Computed values

When interstitial H near the a-SiO₂/a-InGaZnO₄ interface (6.0 Å into the amorphous InGaZnO4 from interface 2, bonded to 1 O at charge +1, bonded to 1 In + 1 Zn at charge -1) is calculated with r2SCAN (remark: one site in one model; one charge is only metastable; not converged with the cell's size; the same calculation in HSE06 missed its lab check), the +1/-1 CTL referenced to the VBM of amorphous InGaZnO₄ is 2.69 eV.